{"formula": "Ag2VO2(PO4)", "sg": "C2/m", "xc": "DD-r²SCANH with spin-orbit coupling", "DD-r²SCANH direct–fundamental gap difference E_g,dir − E_g [eV]": 0.09}
{"formula": "K3AuSe2", "sg": "R-3c", "xc": "DD-r²SCANH with spin-orbit coupling", "DD-r²SCANH direct–fundamental gap difference E_g,dir − E_g [eV]": 0.11}
{"formula": "NASICON-type NaTi2(AsO4)3", "xc": "DD-r²SCANH with spin-orbit coupling", "DD-r²SCANH direct–fundamental gap difference E_g,dir − E_g [eV]": 0.00}
{"formula": "In7Te10", "sg": "R32", "xc": "DD-r²SCANH with spin-orbit coupling", "DD-r²SCANH direct–fundamental gap difference E_g,dir − E_g [eV]": 0.00}